{"compound": "quartz (SiO2)", "space_group": "P3221", "system": "Br atom occupying an O lattice site (Br_O), total spin moment of 0 μB in the +1 charge state and 1 μB in the 0 charge state", "method": "r2SCAN", "remark": "one vibration describes it poorly; such values missed their lab check", "Huang Rhys factor (charge +1, from the geometry of charge 0)": 60, "effective phonon energy (charge +1, along the +1/0 configuration coordinate) [meV]": 48, "effective phonon energy (charge 0, along the +1/0 configuration coordinate) [meV]": 46, "emission width at 0 K (hole capture at charge 0) [eV]": 0.64}